{"formula": "PdFe₃", "sg": "R3̄m", "xc": "WC", "density of states within about 0.2 eV of the Fermi energy [states/eV per atom]": 0.870, "Fermi-surface average of v_F [10⁵ m/s]": 3.074, "spin polarization near the Fermi level [%]": -65.71, "largest on-site spin moment [μ_B]": 2.803}
{"formula": "gamma-TiAl", "sg": "P4/mmm", "case": "on the lattice of TiGa", "measured": "unstrained TiAl (L1_0, P4/mmm): Young's modulus 173 GPa (298 K); unstrained TiAl (γ, P4/mmm): shear modulus 75.7 GPa (298 K)", "xc": "r2SCAN", "density of states within about 0.2 eV of the Fermi energy [states/eV per atom]": 0.788, "Fermi-surface average of v_F [10⁵ m/s]": 4.122, "G_VRH [GPa]": 82.11, "VRH Young's modulus [GPa]": 206.2, "single-crystal elastic constant C11 [GPa]": 233.6, "single-crystal elastic constant C12 [GPa]": 77.17}
{"formula": "TiSn", "sg": "P3̄m1", "xc": "r2SCAN+rVV10", "density of states within about 0.2 eV of the Fermi energy [states/eV per atom]": 0.792, "Fermi-surface average of v_F [10⁵ m/s]": 3.075, "spin polarization near the Fermi level [%]": -24.51, "largest on-site spin moment [μ_B]": 1.079}
{"formula": "PtAgCuAl", "sg": "Pmmm", "case": "+0.8% uniaxial strain along [010]", "xc": "r2SCAN", "density of states within about 0.2 eV of the Fermi energy [states/eV per atom]": 0.336, "Fermi-surface average of v_F [10⁵ m/s]": 7.864, "E_strained − E_unstrained [meV atom⁻¹]": 0.035, "axial stress under uniaxial loading (tensile positive) [GPa]": 0.564}
{"formula": "Ga₂SbF", "sg": "P6̄m2", "xc": "rev-vdW-DF2", "density of states within about 0.2 eV of the Fermi energy [states/eV per atom]": 0.213}
{"formula": "tetragonal LaC₂", "case": "-0.8% uniaxial strain along [001]", "xc": "WC", "density of states within about 0.2 eV of the Fermi energy [states/eV per atom]": 0.321, "Fermi-surface average of v_F [10⁵ m/s]": 7.657, "E_strained − E_unstrained [meV atom⁻¹]": 1.155, "axial stress under uniaxial loading (tensile positive) [GPa]": -3.093}
{"formula": "OsRhAl₂", "sg": "Fm3̄m", "xc": "PBE", "density of states within about 0.2 eV of the Fermi energy [states/eV per atom]": 0.320, "Fermi-surface average of v_F [10⁵ m/s]": 7.974, "G_VRH [GPa]": 128.2, "VRH Young's modulus [GPa]": 322.0, "single-crystal elastic constant C11 [GPa]": 378.6, "single-crystal elastic constant C12 [GPa]": 140.9}
{"formula": "Co₄Al₃Si", "sg": "R3", "case": "+1.6% biaxial strain in the (0001) plane, other dimensions held", "xc": "PBEsol", "density of states within about 0.2 eV of the Fermi energy [states/eV per atom]": 0.857, "spin polarization near the Fermi level [%]": 1.62, "largest on-site spin moment [μ_B]": 0.176}
{"formula": "Re₂FeCu", "sg": "Pmm2", "case": "-3.6% uniaxial strain along [001]", "xc": "vdW-DF-cx", "density of states within about 0.2 eV of the Fermi energy [states/eV per atom]": 0.813, "Fermi-surface average of v_F [10⁵ m/s]": 3.543, "spin polarization near the Fermi level [%]": -3.85, "largest on-site spin moment [μ_B]": 1.527}
{"formula": "Ba₂CaOsO₆", "sg": "Fm3̄m", "case": "+0.75% biaxial strain in the (111) plane", "xc": "revPBE", "density of states within about 0.2 eV of the Fermi energy [states/eV per atom]": 0.462, "spin polarization near the Fermi level [%]": 88.52, "largest on-site spin moment [μ_B]": 0.837, "E_strained − E_unstrained [meV atom⁻¹]": 0.918, "mean in-plane stress σ_∥ (positive = tensile) [GPa]": 1.258}
{"formula": "TlSe", "sg": "P63/mmc", "case": "started as wurtzite", "xc": "r2SCAN", "density of states within about 0.2 eV of the Fermi energy [states/eV per atom]": 0.499, "Fermi-surface average of v_F [10⁵ m/s]": 5.649, "relative total energy (I4/mcm phase taken as zero) [meV atom⁻¹]": 117.4}
{"formula": "Ti₂NbTa₂C₅", "sg": "R3m", "case": "at 4.5 GPa", "xc": "TPSS", "density of states within about 0.2 eV of the Fermi energy [states/eV per atom]": 0.301}